When Al3Au4MgCa2 in P-4m2, #115 is calculated with DFT (r2SCAN), the width of hyperbolic range is 0.00 eV and the mean interband ε2 from 800 to 2500 nm is 45. We ran DFT (r2SCAN) on PdNiLaCa in Amm2, #38 and found that its resistivity times mean free path along worst axis is 20.7 ×10⁻¹⁶ Ω m². We ran DFT (r2SCAN) on NiPdGaAl in P4mm and found that its interband ε2 (3 eV) is 11 and its interband ε2 (5 eV) is 9.3. When Li2GdScF8 in I-4 is calculated with hybrid DFT (HSE06), the computed least direct gap is 8.88 eV. When Ga3V13 in Amm2, #38 is calculated with DFT (r2SCAN), the largest spin moment within a sphere is 1.47 μB. When Pt12Mn3W in P4/mmm, #123 is calculated with DFT (r2SCAN), the volume is 15 Å³ per atom. When Ti4CoGa3 in Pmm2 is calculated with DFT (r2SCAN), the states at the Fermi level per eV per atom of its element (Ti 3d) is 1.03, the states at the Fermi level per eV per atom of its element (Co 3d) is 0.38, the states at the Fermi level per eV per atom of its element (Ga 4s) is 0.014 and the states at the Fermi level per eV per atom of its element (Ga 4p) is 0.16. We ran DFT (r2SCAN) on Al5Ti3 in P4/mmm, #123 and found that its resistivity times mean free path along worst axis is 26.3 ×10⁻¹⁶ Ω m². When WZn2MgO6 in R3, #146 is calculated with r²SCAN shifted to the HSE06 gap, the refractive index at long wavelengths is 2.12, the electronic permittivity is 4.50, the refractive index at 589 nm is 2.19, the birefringence at long wavelengths is 0.033, the birefringence at 589 nm is 0.036 and the Abbe number is 23. When Cu2LaSr3O8 in Amm2, #38 is calculated with DFT (r2SCAN) (remark: metallic, and in good metals electrons carry most of the heat), the bulk over shear modulus is 1.90, the longitudinal sound speed is 6.18 km/s, the transverse sound speed is 3.44 km/s, the mean sound speed is 3.83 km/s, the Debye temperature is 485 K and the minimum lattice thermal conductivity is 1.3 W/(m K). When KFr2I3 in P-3m1, #164 is calculated with r²SCAN+rVV10 shifted to the HSE06 gap, the onset of direct absorption at 1 per μm is 4.63 eV, the computed onset above band gap is 0.04 eV, the onset of direct absorption at 10 per μm is 5.39 eV, the direct absorption at 589 nm is 0.00 per μm and the efficiency of an ideal solar cell 0.5 μm thick by direct absorption is 0.0 %. When Cd3NaKO4 in Cm, #8 is calculated with DFT (r2SCAN), the electrons per atom (filled shells, K 3p) is 6.0, the band centre from the valence band top (filled shells, K 3p) is -12.75 eV, the electrons per atom (filled shells, Cd 4d) is 9.9, the band centre from the valence band top (filled shells, Cd 4d) is -6.73 eV, the electrons per atom (filled shells, O 2p) is 5.3 and the band centre from the valence band top (filled shells, O 2p) is -1.56 eV. We ran DFT (r2SCAN) on Pd3MgB in Cc, #9 and found that its field gradient Vzz (Mg) is -0.97 ×10²¹ V/m², its field gradient's asymmetry (Mg) is 0.05, its quadrupole coupling size (Mg) is 4.66 MHz, its highest NQR line (Mg) is 1.40 MHz, its field gradient Vzz (B) is 0.61 ×10²¹ V/m² and its field gradient's asymmetry (B) is 0.38. We ran r²SCAN+rVV10 shifted to the HSE06 gap on InScZnTe3 in P21/m, #11 and found that its refractive index at long wavelengths is 3.25, its electronic permittivity is 10.6, its refractive index at 589 nm is 4.25, its birefringence at long wavelengths is 0.127, its birefringence at 589 nm is 0.752 and its onset of direct absorption at 1 per μm is 1.49 eV. We ran DFT (r2SCAN) on Zn2IrRuCo2Ta2 in P-4m2, #115 and found that its states at the Fermi level is 0.28 per eV per atom. We ran DFT (r2SCAN) on Ti3Cu2Au in P4mm and found that its energy of formation is -0.2 eV per atom.